DFT results

compound & symmetry & system & theory & remark & result \\
\hline
arsenic vacancy with O added, close to the interface between Al₂O₃ and As-terminated GaAs(001) & - & d = 0.7 Å into GaAs, interface 1: upper As-term. GaAs(001)/Al₂O₃ & HISS & one site in one model; includes a wider rearrangement of the stack; the defect moves or rebonds away from this site; not checked against measurements & energy required to remove the O atom to a free neutral atom at fixed defect charge -1 7.70 eV; O binding energy relative to the gas-phase atom (positive when bound, E_F midway between the VBM and CBM of GaAs) 7.70 eV; energy released on binding a free O atom with the Fermi level at the bottom of the GaAs conduction band 7.70 eV \\
Pt₂Si & I4/mmm & isolated [110] wire in vacuum, 0.46 nm in diameter,, 6 atoms per unit cell, composition Pt₄Si₂, competing magnetic state with local moments up to 0.04 μ_B summing to 0.18 μ_B & r2SCAN & not checked against measurements; partly reconstructed from the ideal cut; another spin state competes & ballistic Landauer conductance normalised to wire cross-sectional area (axial current, 300 K) 0.985 ×10¹⁵ S/m² \\
Ge–Sn oxidation by HO₂⁻(aq) in GeSn modeled as the GeF₃-SnH₃ cluster & - & multistep oxidation in 1 M etchant with 3 extra explicit solvent waters & r2SCAN-D4/SMD//B3LYP-D4 & this method missed its lab check; the change with temperature is unreliable; another path, with a much lower barrier, may be taken instead; a lower path may exist & log₁₀(k_TST/s⁻¹) per bond (80 °C, [etchant] = 1 M) 3.1 \\
amorphous Y₂Si₂O₇ network & - & one Kr atom & transition-state theory on rev-vdW-DF2 on r2SCAN+rVV10 geometries & not checked against measurements; a learned potential made the glass; uncertain by an order of magnitude or more; a real film may be far more permeable; in some cells a lower path may be missing, or counted from a lower form of the glass & lg P at 25 °C (permeability P in mol/(m·s·Pa), dilute permeant, median over 5 cells) -91.2; lg P at 200 °C (permeability P in mol/(m·s·Pa), dilute permeant, median over 5 cells) -62.8; lg P at 400 °C (permeability P in mol/(m·s·Pa), dilute permeant, median over 5 cells) -48.4; lg P at 900 °C (permeability P in mol/(m·s·Pa), dilute permeant, median over 5 cells) -33.9 \\
O vacancy with added N near the amorphous HfO₂/amorphous SiO₂ interface & - & 0.3 Å deep in a-HfO₂, measured from interface 1 & HSE06 & one site in one model & total spin moment in charge state -1 0.00 μB; shortest bond length of the N atom, to Si, charge state -1 1.671 Å; IAO partial charge on N (charge state -1) -1.06 e \\
LaCl₃(101̄0) surface & - & reaction La(SCH3)2* + Cl* + CH3SH(g) → La(SCH3)3* + HCl(g) at a top La atom (originally bonded to 8 Cl), 1.96 nm² supercell & ωB97M-V//r2SCAN+rVV10 & not checked against measurements & ligand-uptake reaction energy 0.48 eV \\
the gas-phase dissociation SbMe2(NEt2)⁺ → SbMe(NEt2) + CH3⁺ & - & - & ωB97M-V//ωB97X-D3(BJ) & not checked against measurements & fragmentation energy at 0 K 5.08 eV \\
NiSi₂ & Fm3̄m & Ge_Ni & r2SCAN & - & net Bader charge of germanium -0.28 e; μ(Ge) 0 μB; V_rel 15.9 Å^3; d_min(Ge-Si) 2.50 Å \\
an O vacancy in amorphous In-Ga-Zn oxide (In:Ga:Zn = 1:1:4) & - & Fermi level at the conduction band minimum, against ½O2 & HSE06 & a learned potential made the glass; not checked against measurements & sample-to-sample standard deviation of the lowest-energy-site formation energy, charge state +2 0.18 eV \\
In-Ga-O in the amorphous phase (In:Ga at. ratio 3:1) & - & O atom (bonded to 4 In; to 3 In and 1 Ga without the defect; 3.62 Å from the defect) at an O vacancy holding one H (charge +1; as H on metal; the missing O was bonded to 3 In; nearest metals In at 2.2 Å, In at 2.5 Å, In at 2.6 Å, In at 2.8 Å and Ga at 3.0 Å) & HSE06 on r2SCAN geometries & such values missed their lab check; a learned potential made the glass & oxygen-17 quadrupolar coupling C_Q -2.34 MHz \\
MoBr₄* on Si-terminated tetragonal MoSi₂(112) with H* preadsorbed at 7.3 nm⁻² & - & supercell area of 1.24 nm² & r2SCAN+rVV10//rev-vdW-DF2 & the same calculation in rev-vdW-DF2 missed its lab check on clean surfaces; the surface itself rearranges; the layer rearranges into a higher form than its reference, and a lower one may exist & adsorption energy E_ads (negative = bound) -1.85 eV \\
clean bixbyite In₂O₃(111) surface & - & etch step *InBr + HBr(g) → *InBr-Br + H (on 1 O), where Br is shared with In (HBr splitting its H-Br bond; once the site has reacted with 1 HBr), cell area 1.78 nm² & RPBE//r2SCAN+rVV10 & not checked against measurements; other bonds change too; the product isn't quite the equation's & relative energy of the product (separated reactants = 0) -1.38 eV \\
AlH(CH₃)₂* → AlH(CH₃)* + CH₃* on Al/Al₃Ti(110) (Al-terminated substrate, 17.1 added Al/nm²) & - & supercell area of 1.4 nm² & optB88-vdW//rev-vdW-DF2 & this method puts whole depositions too far uphill & reaction energy E_rxn, non-interacting separate adsorbates 0.25 eV \\
a-In–Ga–Zn–O with cation ratio In:Ga:Zn = 2:1:1 & - & O atom (of those within 4 Å) whose 1s level changes most at an O vacancy holding one H (charge +1) & HSE06 on r2SCAN geometries & such values missed their lab check; a learned potential made the glass; some sites include a lasting rearrangement of the glass & mean magnitude of the ¹⁷O quadrupolar coupling constant C_Q over the 5 sites coordinated by 3 In and 1 Ga 2.38 MHz \\
amorphous In-Ga-Zn oxide (In:Ga:Zn = 1:3:6) & - & O atom (bonded to 1 Ga and 2 Zn; 3.70 Å from the defect) at interstitial H (charge +1; as a hydroxyl; nearest metals Zn at 2.2 Å, Zn at 2.4 Å, Ga at 2.4 Å, In at 2.7 Å and Zn at 2.8 Å) & r2SCAN & not checked against measurements; a learned potential made the glass; without the cell's charged background, about 0.2 eV higher per unit of positive charge; with the core hole its sign may differ & ΔE_B(O 1s, initial state) with respect to the pristine-film O average -0.04 eV; change in the atom's initial-state O 1s binding energy on introducing the defect 0.14 eV \\
beta-Ga₂O₃ & - & Be_Ga-S_O, charge state +3, O site with 4 Ga neighbours at 1.87–2.07 Å and Ga site with 6 O neighbours at 1.94–2.07 Å & r2SCAN & - & average Bader charge of 2 O atoms 2.1 Å from the defect center (lower-valued of 2 types at that distance) -1.41 e; 2-atom average QTAIM charge for the higher-valued of 2 kinds of O site 2.1 Å from the defect centre -1.28 e; O Bader charge (one atom, 2.6 Å from the defect center) -1.40 e; ⟨q_Bader⟩ over 2 Ga atoms at 2.7 Å from the defect centre 1.95 e; Ga Bader charge (one atom, 2.9 Å from the defect center) 1.78 e; O Bader charge (one atom, 3.0 Å from the defect center) -1.28 e \\
Al2SiO5 on GaN(0001) & - & Ga atom (bonded to 3 N at 1.91 to 1.93 Å and 1 S at 2.23 Å; bonded to the added S; 1.7 Å into the GaN from the interface at the N face (000-1) of GaN) at an N dangling bond (backed by three Ga) with S in place of the N (charge +1; spin moment 1 μB; 0.6 Å into the GaN from the interface at the N face (000-1) of GaN) in a stack & r2SCAN ΔSCF on HSE06 geometries & atoms' shifts narrowly missed their lab check; one small model of the interface; the mean of any spin-split line; its carriers may lie in a trap of the stack's own & Ga 2p core-level shift relative to the mean binding energy inside defect-free GaN 0.38 eV \\
Al₃Ru₂ & I4/mmm & Sn_Ru, rich limits from the elemental reference phases or the onset of spontaneous vacancy formation, neglecting secondary compound phases & optB86b-vdW on r2SCAN geometries & not checked against measurements & heat of solution of bulk tin at the Ru-rich limit 2.71 eV; heat of solution of bulk tin at the Al-rich limit 1.04 eV \\
α-quartz SiO₂ & - & P_Si-V_Si, N↑ − N↓ equivalent to 1 μB at q = -2 and 0 μB at q = -3, higher-lying local minimum at q = -3 & DD-r2SCAN & one charge is never the lowest (negative U); an unsure charge correction; one vibration describes it poorly; such values missed their lab check & Huang–Rhys factor in charge state -2, starting from the geometry of charge state -3 68; ħΩ (charge -2, -2/-3 configuration coordinate) 21 meV; Huang–Rhys factor in charge state -3, starting from the geometry of charge state -2 73; ħΩ (charge -3, -2/-3 configuration coordinate) 21 meV; PL FWHM (0 K, electron capture, initial charge -2) 0.62 eV; free-to-bound emission linewidth at 0 K (hole capture in charge state -3) 0.59 eV \\
diamond cubic Si & Fd-3m & Bi on Si's site next to Pt on Si's site, charge 0, spin 1/2, about Cs symmetry, nucleus: Si with 4 Si at 2.35 to 2.36 Å, 5.6 Å from the atom with the most spin & PBEsol on HSE06 geometries & the ground state is unsure; the isotropic part lacks core polarization & A_iso(²⁹Si) -20.7 MHz; A_dip(²⁹Si) (A∥ = A_iso + 2A_dip) -3.17 MHz \\
wurtzite ZnO & P63mc & Pt on Zn's site, net spin 1 μB at charge +1 and 0 μB at charge 0 & HSE06 & the spin is unsure & generalized coordinate change ΔQ, charge states +1/0 3.48 amu^½ Å; maximum atomic displacement between charge states +1 and 0 0.33 Å \\
HfO₂ in the tetragonal P42/nmc phase with 3.12% strontium and 3.12% tungsten substitution on the cation sublattice & - & zero stress, one Hf₃₀SrWO₆₄ special quasirandom structure (SQS) & HSE06 on r2SCAN+rVV10 geometries & the same calculation in r2SCAN+rVV10 missed its lab check; the tetragonal cell is distorted, and is tetragonal only on average & ΔE relative to the polar Pca2_1 phase 39.8 meV per formula unit \\
HfN & Fm-3m & Be on Hf's site & r2SCAN & not checked against measurements & Be impurity formation energy, referenced to bulk Be and bulk Hf 2.33 eV \\
amorphous In-Zn oxide (In:Zn = 1:2) & - & O atom (of a hydroxyl; neighbours Zn at 1.95 Å (which has 4 O), Zn at 1.97 Å (4 O), Zn at 2.03 Å (4 O); H at 1.028 Å; 1.03 Å from the defect) at interstitial H (charge +1; as a hydroxyl; nearest metals Zn at 2.3 Å, Zn at 2.4 Å, Zn at 2.6 Å, Zn at 2.6 Å and Zn at 2.6 Å) & r2SCAN & such values missed their lab check; a learned potential made the glass & oxygen-17 quadrupolar coupling C_Q -3.35 MHz; quadrupolar asymmetry 0.79 \\